formula & case & theory & remark & radius of the largest void, to the nearest nucleus (at 21% strain) [Å] & largest lateral slip between neighbouring atoms (at 21% strain) [Å] \\
\hline
P substituting for Cu at the Σ5 (310)[001] symmetric tilt grain boundary in fcc Cu & one P atom per 0.20 nm² of boundary, pulled along its normal at 0 K with the lateral lattice held, 40-site bicrystal 3.6 Å across at its narrowest with boundaries 12 Å apart, strain counted from the clean bicrystal's length & r²SCAN & not fully relaxed & 3.1 & 2.1 \\